We ran r²SCANh on Mg2VN3 (#36) and found that its magnetic moment is 0.00 μB per atom.

We ran r²SCAN+rVV10 on K6CuSi2O8 (P-1) and found that its modulus of rigidity (G) is 22 GPa and its modulus of elasticity is 56 GPa.

We ran DFT (r2SCAN) on Gd2AgTl (#225) and found that its modulus of rigidity (G) is 27 GPa and its modulus of elasticity is 71 GPa.

When Pd4InSi (#26) is calculated with DFT (r2SCAN), the ΔHf is -0.60 eV per atom.

When CuAlGeS4 (#82) is calculated with hybrid DFT (HSE06), the computed bandgap energy is 2.97 eV.

When Cu5V2O10 (#14) is calculated with r²SCAN+U+rVV10, the bulk modulus B is 72 GPa.

We ran r²SCAN+U on ZnVO3 (#15) (remark: the magnetic order is undecided) and found that its maximum local magnetic moment is 0.82 μB, its magnetization is 0.22 T and its FM stabilisation energy against the most favourable competing order is 1 meV per magnetic atom.

We ran r²SCAN+rVV10 on the (21-30) surface of wurtzite HgSe (P63mc) and found that its surface energy σ is 0.27 J/m^2.